First-principles data

Calculations on rhombohedral cadmium metastannate(10-14) surface (O-terminated, with 2 O beneath) with DFT (r2SCAN) yield an outer atoms move out from slab middle (O) of -0.05 Å.

Calculations on AlCu(100) surface [C2/m] (Al-terminated, with Cu beneath) with DFT (r2SCAN) yield an outer atoms move out from slab middle (Al) of 0.09 Å.

With r2SCAN+rVV10, we obtain for the (121) surface of Ca2SnS4 [Pnma] (ending in S over 2 S) an outer atoms move out from slab middle (S) of -0.29 Å.

With DFT (r2SCAN), we obtain for C5Hf4Ta(0001) surface [R-3m] (terminated by a half-occupied layer of Ta, with C beneath) an outer atoms move out from slab middle (Ta) of -0.30 Å.